[HSE06 (relaxed in HSE06)] V_O defect in amorphous In2O3, E_F at the CBM, referenced to ½O2 (remark: a learned potential made the glass; not checked against measurements): SD over samples of E_f,min + E_m,LR, q = +2 = 0.27 eV